Computed values

ωB97X-D3(BJ) run on gaseous InFCl, name: chlorofluoroindium finished: In-F distance = 1.958 Å, In-Cl distance = 2.336 Å, Cl-In-F angle = 117 degrees
ωB97X-D3(BJ) run on the reactant complex of the gas-phase protolysis InF3 + HI → InF2I + HF, singlet finished: In-F distance (bond that the reaction breaks) = 1.95 Å, In-F Mayer bond order (bond that the reaction breaks) = 0.81, H-I distance (bond that the reaction breaks) = 1.61 Å, H-I Mayer bond order (bond that the reaction breaks) = 0.95, In-I distance (bond that the reaction forms) = 2.89 Å, In-I Mayer bond order (bond that the reaction forms) = 0.39